HSE gives an O vacancy near the interface of nitrided SiO2 on 4H-SiC(11-20) (5.3 Å into the amorphous SiO2 from interface 1, at a site bonded to 2 Si) (remark: one site in one model; a metastable level; this method missed its lab check) a transition level above valence band of 4H-SiC (+2/+1) of 0.13 eV, a transition level below conduction band of 4H-SiC (+2/+1) of 3.01 eV, a transition level above valence band of amorphous SiO2 (+2/+1) of 2.69 eV and a transition level below conduction band of amorphous SiO2 (+2/+1) of 4.78 eV.

HISS predicts that a near-interface carbon interstitial in Al<sub>2</sub>O<sub>3</sub>/4H-SiC(0001) (C-face (000-1) 4H-SiC/a-Al<sub>2</sub>O<sub>3</sub> interface 2, 1.7 Å into the Al<sub>2</sub>O<sub>3</sub>, 1 Al + 2 O bonds when charged 0, 2 Al + 1 O bonds when charged -4) (remark: one site in one model; a metastable level in HSE06; includes a wider rearrangement of the stack; involves a charge that breaks a bond of the interface's own; the defect moves or rebonds away from this site; not converged with the cell's size; the same calculation in HSE06 missed its lab check) has a transition level above valence band of 4H-SiC (-3/-4) of 2.25 eV.